DFT results

beta-silicon nitride, Hf substitutional on Si (Hf_Si), direction-averaged, q = -2, n_def = 1e20 cm⁻³, carrier-phonon scattering not included by PBEsol (partly with r2SCAN force constants) + T-matrix and Boltzmann transport (remark: the same calculation in r2SCAN missed its lab check on dopants that give free carriers; the defect's scattering is probably a little low; this method makes the pure crystal's conductivity far too high) → 1/κ_defective − 1/κ_pristine at room temperature 18 m K/kW